Calculated properties

r2SCAN meta-GGA predicts that tetragonal Nb₅Pd₄Au₆ (P4₂/n, no. 86) has a net magnetization of 0.00 μB per atom.